## CaTiTeO6 (P312)
r2SCAN results
modulus of rigidity (G): 54 GPa
elastic modulus: 139 GPa

## AsI7 (P-421m)
r2SCAN+rVV10 results
modulus of rigidity (G): 3 GPa
elastic modulus: 7 GPa

## La3HgO (Imma)
r2SCAN results
modulus of rigidity (G): 27 GPa
elastic modulus: 72 GPa

## La3BiO7 (Cmcm)
r2SCAN results
modulus of rigidity (G): 65 GPa
elastic modulus: 167 GPa

## Ho4AsS3 (Pm-3m)
r2SCAN results
modulus of rigidity (G): 58 GPa
elastic modulus: 147 GPa

## RaCaCu2O4 (P4/mmm)
r2SCAN+U results
modulus of rigidity (G): 66 GPa
elastic modulus: 167 GPa

## ScAg5 (P-62m)
r2SCAN results
modulus of rigidity (G): 30 GPa
elastic modulus: 82 GPa

## SiSe (Cmcm)
r2SCAN+D4 results
modulus of rigidity (G): 19 GPa
elastic modulus: 47 GPa

## Nb2C (Pbcn)
r2SCAN results
modulus of rigidity (G): 118 GPa
elastic modulus: 305 GPa

## Mg2Pd3In3 (P63/mcm)
r2SCAN results
modulus of rigidity (G): 35 GPa
elastic modulus: 93 GPa

## AgCuInGaTe4 (I-4)
r2SCAN results
modulus of rigidity (G): 20 GPa
elastic modulus: 52 GPa

## DyAgHg (P63/mmc)
r2SCAN results
modulus of rigidity (G): 23 GPa
elastic modulus: 63 GPa